Simulation summary

We ran LDA on w-AlN:Fe with Fe at 8.33% of cation sites (cell and ions relaxed to zero stress, single Al44Fe4N48 SQS cell) (remark: the gap is narrow, which makes responses unsure) and found that its ε⊥(0) relative to c at fixed strain is 8.80 and its κ33 (static, fixed strain) is 10.45.

We ran PBEsol on wurtzite GaN with Be on 25% of the cation sites and Zr on 25% of the cation sites (stress-free, one quasi-random Ga24Be12Zr12N48 cell) (remark: not checked against measurements) and found that its ε⊥(0) relative to c at fixed strain is 13.21 and its κ33 (static, fixed strain) is 20.64.

We ran HSE06 on w-GaN:Cr with Cr at 8.33% of cation sites (cell and ions relaxed to zero stress, single Ga44Cr4N48 SQS cell) (remark: not checked against measurements) and found that its ε⊥(0) relative to c at fixed strain is 9.96 and its κ33 (static, fixed strain) is 10.93.

When w-ZnO:Ca with Ca at 25% of cation sites ((0001) film, εxx = εyy = -2%, single SQS cell (Zn36Ca12O48)) is calculated with r²SCAN (remark: not checked against measurements), the ε⊥(0) relative to c at fixed strain is 8.22 and the κ33 (static, fixed strain) is 9.44.

When Be/Ge co-substituted wurtzite GaN with cation-site fractions of 25% Be and 25% Ge (cell and ions relaxed to zero stress, single Ga24Be12Ge12N48 SQS cell) is calculated with HSE06 (remark: not checked against measurements), the ε⊥(0) relative to c at fixed strain is 9.85 and the κ33 (static, fixed strain) is 10.76.